Simulation summary

At the r²SCAN+U level, Mo10MgAg6O33 [P1] shows a volume of 14 Å³/atom. According to r2SCAN, LaAuSi [Immm] has a field gradient Vzz (La) of 4.28 ×10²¹ V/m², a field gradient's asymmetry (La) of 0.43, a quadrupole coupling size (La) of 21.3 MHz, a highest NQR line (La) of 4.48 MHz, a field gradient Vzz (Si) of 1.19 ×10²¹ V/m² and a field gradient's asymmetry (Si) of 0.65. At the r²SCAN+rVV10 level, Ru2Y3 [I4/mmm] shows an interband ε2 (3 eV) of 13 and an interband ε2 (5 eV) of 8.2. At the r²SCAN+rVV10 shifted to the HSE06 gap level, MgAgCl4 [P2_1/c] shows a refractive index at 589 nm (at 22° from c) of 1.51, a refractive index at 589 nm (along b) of 1.54 and a refractive index at 589 nm (at 52° from a) of 2.03. According to r2SCAN, Zr5TiIn4 [P4/mmm] has a theoretical band gap of 0.0 eV. According to r2SCAN, Ca2AgSi [P21/m] has a field gradient Vzz (Ag) of 16.3 ×10²¹ V/m², a field gradient's asymmetry (Ag) of 0.94, a field gradient Vzz (Si) of 1.46 ×10²¹ V/m² and a field gradient's asymmetry (Si) of 0.08. At the r2SCAN level, Ag3Mg5Ca2 [Cmc2_1] shows a mean Bader charge (Ca) of 1.34 e, a mean Bader charge (Mg) of 1.12 e and a mean Bader charge (Ag) of -2.75 e. According to r2SCAN, CuTi2Zr [P4/mmm] has an elastic constant (C11) of 191 GPa, an elastic constant (C12) of 59.0 GPa, an elastic constant (C13) of 102 GPa, an elastic constant (C33) of 140 GPa, an elastic constant (C44) of 66.3 GPa and an elastic constant (C66) of 47.7 GPa.